Simulation summary

## In in #139, (0 0 1) surface plane, d_slab = 11.2 Å
WC results
remark: doubtful
density of states N(E) averaged over approximately EF ± 0.2 eV: 0.509 states/eV per atom